{"formula": "Sr₉Mg₂Gd₂Si₁₀ (strontium magnesium gadolinium silicide)", "sg": "C2/m, #12", "xc": "PBE+U", "volume [Å³/atom]": 27}
{"formula": "intermetallic TiCo₂Al", "sg": "P4/mmm, #123", "case": "+3% biaxial strain in the (110) plane, other dimensions held", "xc": "EAM (force field)", "energy relative to the unstrained cell [meV/atom]": 15.55, "mean in-plane stress, positive in tension [GPa]": 5.317}
{"formula": "Mg2TiGeO6", "sg": "R3", "xc": "GW (G0W0@PBEsol)", "computed band gap [eV]": 5.4}
{"formula": "YCuCoP₂ (yttrium copper cobalt phosphide)", "sg": "I4̄m2, #119", "case": "-4.5% uniaxial strain along [001]", "xc": "PW91", "density of states within about 0.2 eV of the Fermi level [states/eV per atom]": 0.360}